Calculated properties

formula, symmetry, case, method, result, measured
SrCaAu2In2, P-3m1, -, r²SCAN, E_form -0.73 eV atom⁻¹, -
CaO, -, -, optPBE-vdW, polycrystalline shear modulus in the Voigt-Reuss-Hill approximation 76.40 GPa; Young's modulus E in the Hill approximation 185.4 GPa; elastic stiffness constant C11 213.9 GPa; elastic stiffness constant C12 54.98 GPa; elastic stiffness constant C44 74.40 GPa, "shear modulus 76.1 GPa (lime, polycrystal, 298 K, 98% dense, ultrasonic interferometry), Young's modulus 181 GPa (polycrystal, 273 K), C11 224 GPa (cubic), C12 57.7 GPa (lime, single crystal, 298 K), C44 81 GPa (NaCl type, single crystal, 298 K)"
Fe3Ir2Ni6Pd, #25, biaxially strained by -2.4% in the (001) plane, PBEsol, V/N 11.4 Å³ per atom, -
W4N3, Cmmm, -, RPA@r²SCAN, E_form -0.09 eV atom⁻¹, -